Meep, on r2SCAN run on cubic nickel diphosphide finished: wire-grid extinction ratio at 193 nm = 15.7 dB, wire-grid transmittance at 193 nm = 28 %